DFT results

Boltzmann transport at a constant relaxation time (r2SCAN's bands fitted to HSE06's, with spin-orbit coupling) gives Cs4Au3Cl (space group I4/mmm) a peak thermoelectric power factor (PF) for electrons at 600 K with a constant relaxation time of 10 fs of 15.7 μW/(cm K²), a best-axis power factor S²σ at optimal electron doping at 600 K for a relaxation time of 10 fs of 23.1 μW/(cm K²), a (S²σ)_max for hole doping (CRTA, τ = 10 fs, T = 600 K) of 27.8 μW/(cm K²), a best-axis power factor S²σ at optimal hole doping at 600 K for a relaxation time of 10 fs of 36.0 μW/(cm K²), a conductivity mass for n-type doping of 10²¹ cm⁻³ at 600 K of 0.76 m_e and a thermopower at 600 K for electron doping of 10²¹ cm⁻³ within the constant scattering time approximation of -58 uV/K.